{"compound": "gas-phase dissociative ionization e⁻ + PtHMe(cod) → PtH(cod) + CH3⁺ + 2 e⁻", "system": "cod: 1,5-cyclooctadiene", "method": "B2GP-PLYP-D3(BJ)//ωB97X-D3(BJ)", "remark": "not checked against measurements", "thermochemical threshold energy at 0 K [eV]": 12.88}
{"compound": "gas-phase dissociative ionization e⁻ + MnCp(CO)2(PH3) → MnCp(CO)2 + PH3⁺ + 2 e⁻", "method": "PBE0-D3(BJ)//ωB97X-D3(BJ)", "remark": "not checked against measurements; the double hybrid and the other functionals disagree; a ground state's spin is unsure", "thermochemical threshold energy at 0 K [eV]": 11.18}
{"compound": "gas-phase DEA channel W(PF₃)₄ + e⁻ → W(PF₃)₃⁻ + PF₃", "method": "r2SCAN-D4//ωB97X-D3(BJ)", "remark": "not checked against measurements", "thermochemical threshold energy at 0 K [eV]": -0.41}
{"compound": "gas-phase ion-pair formation e⁻ + Al(OH)(Me-amd)2 → Al(OH)(Me-amd)⁺ + Me-amd⁻ + e⁻", "system": "Me-amd: N,N'-dimethylacetamidinato", "method": "PBE0-D3(BJ)//ωB97X-D3(BJ)", "remark": "not checked against measurements", "thermochemical threshold energy at 0 K [eV]": 8.23}
{"compound": "gas-phase dissociative electron attachment e⁻ + MnCp(CO)2(PF3) → Mn(CO)2(PF3) + Cp⁻", "method": "r2SCAN-D4//ωB97X-D3(BJ)", "remark": "not checked against measurements; the double hybrid and the other functionals disagree", "thermochemical threshold energy at 0 K [eV]": 3.21}
{"compound": "gas-phase dissociative electron attachment e⁻ + SbH(iPr)2 → Sb(iPr)2⁻ + H", "method": "B2GP-PLYP-D3(BJ)//ωB97X-D3(BJ)", "remark": "not checked against measurements", "thermochemical threshold energy at 0 K [eV]": 1.71}
{"compound": "gas-phase ion-pair formation e⁻ + Pt(CO)2(NCMe) → Pt(CO)2⁻ + MeCN⁺ + e⁻", "system": "NCMe: acetonitrile", "method": "PBE0-D3(BJ)//ωB97X-D3(BJ)", "remark": "not checked against measurements", "thermochemical threshold energy at 0 K [eV]": 11.27}
{"compound": "gas-phase dissociative ionization e⁻ + ScH(NMe2)2 → Sc(NMe2)2⁺ + H + 2 e⁻", "method": "B2GP-PLYP-D3(BJ)//ωB97X-D3(BJ)", "remark": "not checked against measurements", "thermochemical threshold energy at 0 K [eV]": 8.43}
{"compound": "the gas-phase dissociative electron attachment e⁻ + Hf(NMe2)3(SMe) → Hf(NMe2)3 + SMe⁻", "method": "r2SCAN-D4//ωB97X-D3(BJ)", "remark": "not checked against measurements", "thermochemical threshold energy at 0 K [eV]": 2.27}
{"compound": "gas-phase dissociative electron attachment e⁻ + SeMePh → SeMe + Ph⁻", "method": "ωB97M-V//ωB97X-D3(BJ)", "remark": "not checked against measurements", "thermochemical threshold energy at 0 K [eV]": 1.99}
{"compound": "gas-phase dissociative electron attachment e⁻ + LaCl3(NCMe) → LaCl2(NCMe) + Cl⁻", "system": "NCMe: acetonitrile", "method": "CCSD(T)//ωB97X-D3(BJ)", "remark": "not checked against measurements", "thermochemical threshold energy at 0 K [eV]": 1.59}
{"compound": "gas-phase dissociative electron attachment e⁻ + W(CO)5(thf) → W(CO)4(thf)⁻ + CO", "system": "thf: tetrahydrofuran", "method": "PBE0-D3(BJ)//ωB97X-D3(BJ)", "remark": "not checked against measurements", "thermochemical threshold energy at 0 K [eV]": 0.61}